Computed values

## an isolated pair of neutral Se and Rb atoms, lowest electronic state found, head-on collision, by centre-of-mass energy
scalar-relativistic LDA results
remark: not checked against measurements
distance of closest approach (at 1000 eV): 0.618 Å
distance of closest approach (at 3000 eV): 0.4338 Å

## amorphous In-Ga-Zn oxide (In:Ga:Zn = 4:2:3), Ga atom (bonded to 5 O at 1.83 to 2.06 Å), defect-free, quenched sample 3
HSE06 on r²SCAN geometries results
remark: such values missed their lab check; a learned potential made the glass
quadrupole coupling C_Q of ⁷¹Ga: -19.2 MHz